## Ca2AuP (calcium gold phosphide) (space group R3m)
r²SCAN+rVV10 results
E_above_hull: 142 meV atom⁻¹
atomization energy per atom: 3.92 eV/atom
density ρ: 4.83 g/cm3
E_form (SOC): -0.949 eV/atom

## La4Sb3Te (space group P2/c)
r²SCAN+rVV10 results
La 5d PDOS at EF (states/eV/La atom): 0.45
La 4f PDOS at EF (states/eV/La atom): 0.066
Sb 5s PDOS at EF (states/eV/Sb atom): 0.001
Sb 5p PDOS at EF (states/eV/Sb atom): 0.071
Te 5s PDOS at EF (states/eV/Te atom): 0.002
Te 5p PDOS at EF (states/eV/Te atom): 0.047

## Cr3Cl5F (space group Cmmm)
r²SCAN+U+rVV10 results
m*h,b: 5.5 m_0
effective hole mass parallel to a: 25 m_0
mh* along c: 37 m_0

## Mg2RhAl4Ge2 (magnesium rhodium aluminum germanide) (space group I4/mmm)
r²SCAN results
real relative permittivity (n² − k²) at 633 nm: 22
imaginary permittivity ε″ at 633 nm: 21

## NaAsS2 (space group P21/c)
r²SCAN results
avg. Bader charge (Na): 0.87 e
avg. Bader charge (As): 0.86 e
avg. Bader charge (S): -0.86 e

## Sm2Rh3Ge (samarium rhodium germanide) (space group R-3m)
r²SCAN results
unscreened free-carrier plasma energy ħω_p: 4.46 eV
smallest principal Drude plasma energy ħω_p: 3.74 eV
first (lowest) plasmon energy: 13.03 eV
Q_LSP (−ε′/ε″) at 633 nm: 0.04
percentage of solar radiation absorbed by an opaque slab: 40 %
visible light transmission (VLT) through a 10 nm film: 20 %

## antimony(III) oxide fluoride (space group P21/c)
r²SCAN+rVV10 results
calculated Eg (direct): 3.84 eV
calculated band gap in the presence of spin-orbit coupling: 3.66 eV

## Sc2O2Se (space group I4/mmm)
r²SCAN results
effective mass of electrons: 2.70 m_0

## La2Fe5B4 (lanthanum iron boride) (space group Fmmm)
r²SCAN results
5d-projected electron count per La site in the occupied bands: 2.2
centre of gravity of the occupied La 5d states with respect to the Fermi energy: -2.96 eV
4f-projected electron count per La site in the occupied bands: 0.2
centre of gravity of the occupied La 4f states with respect to the Fermi energy: -1.94 eV
3d-projected electron count per Fe site in the occupied bands: 6.7
centre of gravity of the occupied Fe 3d states with respect to the Fermi energy: -2.41 eV

## La8RhSb2 (lanthanum rhodium antimonide) (space group C2/m)
r²SCAN results
E_f: -0.68 eV/atom

## Pt8Zn2Sn intermetallic (space group C2/m)
r²SCAN results
E_f: -0.33 eV/atom

## ScZr2Mn intermetallic (space group I4/mmm)
r²SCAN results
3d-projected electron count per Sc site in the occupied bands: 1.8
centre of gravity of the occupied Sc 3d states with respect to the Fermi energy: -1.19 eV
4d-projected electron count per Zr site in the occupied bands: 3.3
centre of gravity of the occupied Zr 4d states with respect to the Fermi energy: -1.19 eV
3d-projected electron count per Mn site in the occupied bands: 5.5
centre of gravity of the occupied Mn 3d states with respect to the Fermi energy: -2.91 eV